Calculated properties

Formula; Symmetry; Functional; Remark; Result
La2AgAl3; P6/mmm; r²SCAN; -; "shear modulus 41 GPa; Young's modulus 100 GPa"
K3TbF6; P21/c; PBE; 4f moments left out; magnetic moment 0.00 μB per atom
tetragonal LaVO4; -; r²SCAN; -; "density 4.62 g/cm³; energy above competing phases -172 meV/atom; cohesive energy 6.61 eV/atom"
LiLaSiH; P4/nmm; r²SCAN; -; magnetic moment 0.00 μB per atom
Li11Mn2Br2Cl13; Immm; r²SCAN+U+rVV10; -; volume 18.8 Å³ per atom
Tl2PbBr4 (thallium lead bromide); I-42d; PBEsol; -; formation energy -0.82 eV per atom
GdNbReB6 (gadolinium niobium rhenium boride); Pmma; r²SCAN; -; "shear modulus 210 GPa; Young's modulus 494 GPa"
AgPbF8 (silver lead fluoride); P-1; r²SCAN; -; formation energy -1.45 eV per atom